Simulation summary

According to r2SCAN meta-GGA, the (1 0 0) surface of Ga2Si2O7 (space group P21/c) (top layer O, then Ga, O and Si) has a filled surface-state position with respect to the VB maximum of 0.66 eV and a direction-averaged surface stress (tensile positive) of 1.5 N/m. At the r2SCAN meta-GGA level, the (0 1 1) surface of sodium niobium oxide (NaNb3O8) (space group Ibam) (top layer O, then O and 2 O) shows a filled surface-state position with respect to the VB maximum of 0.30 eV and a direction-averaged surface stress (tensile positive) of 4.7 N/m. At the r2SCAN meta-GGA level, the (1 0 1) surface of Zn2MoO4(TeO3) (space group P21) (top layer O, then OTe, MoO, 2 O, ZnO2 and Zn) shows a filled surface-state position with respect to the VB maximum of 0.27 eV and a direction-averaged surface stress (tensile positive) of 0.2 N/m. At the r2SCAN meta-GGA level, the (0 0 1) surface of LuMoO4Br (space group P-1) (top layer O, then Br and Mo) shows a filled surface-state position with respect to the VB maximum of 0.39 eV and a direction-averaged surface stress (tensile positive) of 0.3 N/m. According to r2SCAN+rVV10, the (0 1 0) surface of monoclinic CsSnCl3 (top layer SnCl, then Cl, Cl and 2 Cs) has a filled surface-state position with respect to the VB maximum of 0.54 eV and a direction-averaged surface stress (tensile positive) of 0.2 N/m. At the r2SCAN meta-GGA level, the (10-10) surface of BaBAsO5 (space group P3121) (top layer O, then O and BaAs) shows a filled surface-state position with respect to the VB maximum of 0.26 eV and a direction-averaged surface stress (tensile positive) of 0.9 N/m. At the r2SCAN meta-GGA level, the (0 1 0) surface of Na2Zn(OH)4 (space group P21/c) (top layer H, then O, OH2, Na and OH) shows a filled surface-state position with respect to the VB maximum of 0.37 eV and a direction-averaged surface stress (tensile positive) of -0.2 N/m. According to r2SCAN meta-GGA, the (1 1 1) surface of Cs3NpO4(OH)2·3H2O (space group C2/c) (top layer H (out of OH), then O (out of OH), H (out of OH), CsH, H, O (out of OH) and OH) has a filled surface-state position with respect to the VB maximum of 0.15 eV, a surface LUMO depth below the bulk conduction band minimum of 0.17 eV and a direction-averaged surface stress (tensile positive) of 0.4 N/m. At the r2SCAN+rVV10 level, the (0 1 0) surface of CsSbS2 (space group P21/c) (top layer S, then Sb) shows a filled surface-state position with respect to the VB maximum of 0.19 eV and a direction-averaged surface stress (tensile positive) of 0.2 N/m. According to r2SCAN+rVV10, the (1 0 0) surface of C24H18CuN2O8 (space group P-1) (top layer H (out of C2H2), then O, C, 2 H (out of CH2), half a layer of C, C (out of CH2), O, C2H (out of C2H2) and C2O) has a filled surface-state position with respect to the VB maximum of 0.20 eV and a direction-averaged surface stress (tensile positive) of 0.0 N/m. According to r2SCAN meta-GGA, the (1 1 0) surface of K4B10O15(OH)4 (space group C2/c) (top layer half a layer of O, then H, O (out of B2O5), B (out of KB2OH), O (out of 3 O), half a layer of B, 2 O (out of 3 O), KBOH (out of KB2OH), B2O4 (out of B2O5), BH, B, half a layer of O and K2BO3) has a filled surface-state position with respect to the VB maximum of 1.25 eV, a surface LUMO depth below the bulk conduction band minimum of 0.22 eV and a direction-averaged surface stress (tensile positive) of 0.1 N/m. According to r2SCAN meta-GGA, the (1 0 -1) surface of ordered Zr0.5Ti0.5O2 (space group P2/c) (top layer O, then ZrTiO2) has a filled surface-state position with respect to the VB maximum of 0.54 eV and a direction-averaged surface stress (tensile positive) of 1.6 N/m.